| Compound | Space group | Functional | Remark | Result |
|---|---|---|---|---|
| Ir₃NiSi₂ | P2₁/m, #11 | r²SCAN | - | net magnetization 0.00 μB/atom |
| CsLaTe₃Zn | Cmcm, #63 | r2SCAN+rVV10 | without LO-TO splitting | highest phonon wavenumber at q = 0 (without LO–TO splitting) 185 cm^-1 |
| AlB2-type TiB2 | P6/mmm | linear response in r2SCAN | - | λe-ph 0.12 |
| C₂CoLi₂O₆ | P2₁/c, #14 | r2SCAN+U | - | largest local moment 2.62 μ_B; Js 0.00 T; energy gain of the FM state over the most stable alternative spin configuration -1 meV per magnetic atom |